Simulation summary

PBEsol on HSE06 geometries run on diamond cubic silicon, Au_Si–Sn_Si center, charge 0, spin 1/2, about Cs symmetry, nucleus: Sn with 3 Si at 2.54 to 2.55 Å and 1 Au at 2.67 Å, part of the defect, 3.83 Å from the atom with the most spin (remark: the isotropic part lacks core polarization) finished: a_iso(¹¹⁹Sn) = 39.8 MHz, anisotropic ¹¹⁹Sn hyperfine coupling constant b (A∥ = a + 2b) = 8.36 MHz
DD-PBE0 on HSE06 geometries run on low quartz (silica), Hf_Si–Sn_Si center, charge +1, spin 1/2, about C1 symmetry, nucleus: Sn with 4 O at 1.90 to 2.01 Å, part of the defect, 2.01 Å from the atom with the most spin (remark: the isotropic part lacks core polarization) finished: a_iso(¹¹⁹Sn) = 409 MHz, anisotropic ¹¹⁹Sn hyperfine coupling constant b (A∥ = a + 2b) = 15.9 MHz
DD-PBE0 on HSE06 geometries run on rutile tin dioxide, Zn_Sn–H_i center, charge 0, spin 1/2, about C1 symmetry, nucleus: Sn with 6 O at 2.05 to 2.08 Å, 4.85 Å from the atom with the most spin (remark: the isotropic part lacks core polarization) finished: a_iso(¹¹⁹Sn) = 12.0 MHz, anisotropic ¹¹⁹Sn hyperfine coupling constant b (A∥ = a + 2b) = -1.07 MHz
PBEsol on HSE06 geometries run on monoclinic hafnium oxide (space group P21/c, #14), S_O–Sn_Hf center, charge -1, spin 1/2, on the O site with 3 Hf at a mean 2.08 Å, about C1 symmetry, nucleus: Sn with 4 O at 2.04 to 2.27 Å and 1 S at 2.38 Å, part of the defect and with the most spin (remark: this charge is never the stable one; the isotropic part lacks core polarization) finished: a_iso(¹¹⁹Sn) = -18982 MHz, anisotropic ¹¹⁹Sn hyperfine coupling constant b (A∥ = a + 2b) = -50.2 MHz
PBEsol on HSE06 geometries run on diamond (carbon), Be_C–Sn_C center, charge +1, spin 1/2, about Cs symmetry, nucleus: Sn with 6 C at 1.97 to 2.28 Å and 1 Be at 2.08 Å, part of the defect, 2.0 Å from the atom with the most spin (remark: the isotropic part lacks core polarization) finished: a_iso(¹¹⁹Sn) = 318 MHz, anisotropic ¹¹⁹Sn hyperfine coupling constant b (A∥ = a + 2b) = -68.1 MHz
PBEsol on HSE06 geometries run on hexagonal lanthanum oxide, Sn_La defect, charge -2, spin 1/2, about C1 symmetry, nucleus: Sn with 3 O at 2.27 to 2.31 Å, part of the defect and with the most spin (remark: this charge is never the stable one; the isotropic part lacks core polarization) finished: a_iso(¹¹⁹Sn) = 486 MHz, anisotropic ¹¹⁹Sn hyperfine coupling constant b (A∥ = a + 2b) = -346 MHz
r2SCAN on HSE06 geometries run on wurtzite gallium nitride, Sn_Ga–V_Ga center, charge 0, spin 1, about Cs symmetry, nucleus: Sn with 4 N at 1.98 to 2.11 Å, part of the defect, 4.62 Å from the atom with the most spin (remark: the isotropic part lacks core polarization) finished: a_iso(¹¹⁹Sn) = 22.8 MHz, anisotropic ¹¹⁹Sn hyperfine coupling constant b (A∥ = a + 2b) = -1.04 MHz